{"formula": "SmPd2As2", "sg": "I4/mmm", "xc": "DFT-r2SCAN", "electron occupation of the 5d subshell per samarium atom": 2.1, "occupied Sm 5d band center relative to the Fermi level [eV]": -2.92, "electron occupation of the 4d subshell per palladium atom": 9.3, "occupied Pd 4d band center relative to the Fermi level [eV]": -3.53, "electron occupation of the 4s subshell per arsenic atom": 1.6, "occupied As 4s band center relative to the Fermi level [eV]": -12.14}